First-principles data

With TASK, we obtain for a sheet of GaSF (space group R3m) (2 layers) (remark: doubtful) an ionisation energy of 4.0 eV. With PET-OMat-S (machine-learned potential), we obtain for neutral cobalt on the germanium site in Co6AlGe (space group No. 123) (pure-element reservoirs, 32-atom supercell) a formation energy E_f of 0.7 eV. Calculations on silicon incorporated on the bismuth sublattice in LaBiAl2O6 (space group No. 44) (1 out of 4) with DD-RSH-CAM (remark: doubtful: the result may have an error that comes from the set-up or the analysis) yield a largest local magnetic moment (spin contribution) of 0.190 μ_B. With HSE12, we obtain for GeGaSbSe (space group No. 156) (remark: doubtful: the result may owe much to the strain of another method's geometry) a computed lowest direct band-gap energy E_dir of 1.232 eV and a harmonic mean of the directional hole effective masses of 0.383 m_e. Calculations on Sc4InGaN2 (space group No. 187) with HSE06 hybrid DFT (remark: doubtful: it includes the strain energy of another functional's geometry) yield an enthalpy of formation of -1.3 eV per atom. With r2SCAN meta-GGA, we obtain for a Sc4ZrPd5(101) slab (space group No. 123) (d_slab = 9.5 Å) a surface energy γ of 1.7 J m-2. With revTPSS, we obtain for CsCaHCl2 (space group No. 123) a volume per atom of 28 Å3/atom. With HSE06 hybrid DFT, we obtain for Ba2NiN2 (space group I4/mmm) a computed VBM–CBM gap of 1.5 eV.